{"formula": "cubic PbGe (lead germanide)", "sg": "F-43m, #216", "case": "(110) surface plane, t_film = 13.7 Å", "xc": "DFT (PBE)", "mean distance to the nearest neighbour [Å]": 2.785, "distance between the film's outermost nuclei [Å]": 12.10, "shortest distance between two atoms [Å]": 2.758}